Mo3SSe4Te (Cm), biaxial ε∥ = -3.6%, (100) plane by r²SCAN+D3(BJ) → lowest Γ-point phonon frequency excluding acoustic modes (imaginary reported as negative) 87.19 cm⁻¹
PtNiSe4 (P2/m), lattice fixed to that of PtNiS4 by r²SCAN+D3(BJ) → ⟨dNN⟩ 2.368 Å, mean Se-site bond distance (CN = 3) 2.401 Å
ScInO2 (P63/mmc) by SCAN (remark: doubtful: it includes the strain energy of another functional's geometry) → E_form -2.61 eV per atom
TiVGe (P4/nmm), shear strain of +1.2% between the [001] and [110] directions by DFT-LDA → near-Fermi-level density of states (DOS, window half-width ≈ 0.2 eV) 0.565 states/eV per atom
In3Ga2P4As (Imm2), -1.5% biaxial strain in the (001) plane by r²SCAN+rVV10 → mean atomic volume 23.4 Å3/atom
Hf2RuCu (Fm-3m) by r²SCAN+rVV10 → calculated E_gap 0.00 eV
Cd4SSeTe2 (P3m1) by r²SCAN → mean atomic volume 31.0 Å3/atom
CsNaPH (P3m1) by r²SCAN → lowest Γ-point phonon frequency excluding acoustic modes (imaginary reported as negative) 83.12 cm⁻¹, average electronic part of the relative permittivity 4.195, polarization-averaged long-wavelength refractive index 2.048
Pb6S5Se (C2/m) by HSE → calculated E_gap 0.88 eV
Zr2PtAl3 (Cmmm) by PET-OMat-S (machine-learned potential) → lowest Γ-point phonon frequency excluding acoustic modes (imaginary reported as negative) 92.44 cm⁻¹
AuCu4 (I4/m) by EAM (force field) → G_VRH 19.06 GPa, aggregate Young's modulus Y (VRH) 53.85 GPa, elastic stiffness constant C11 129.8 GPa, elastic stiffness constant C12 85.81 GPa, elastic stiffness constant C13 95.85 GPa, elastic stiffness constant C33 114.2 GPa
LiTaIrGa (F-43m) by r²SCAN → density ρ 13.03 g cm⁻³, ⟨dNN⟩ 2.650 Å, a 6.120 Å, mean Ga-site bond distance (CN = 8) 2.650 Å
Ti2RuZn (P4/mmm) by SCAN → calculated E_gap 0.00 eV
MgNi2Ga (P4/mmm), lattice fixed to that of MgPd2Ga by r²SCAN → net spin moment 0.12 μB/atom
TiSn3Se8 (P2/m) by rVV10 → near-Fermi-level density of states (DOS, window half-width ≈ 0.4 eV) 0.360 states/eV per atom, G_VRH 15.11 GPa, aggregate Young's modulus Y (VRH) 39.86 GPa, Poisson's ratio (Voigt–Reuss–Hill average) 0.319
PtBiTe (Pmn21) by r²SCAN → d_max from Pt to its first coordination shell 2.794 Å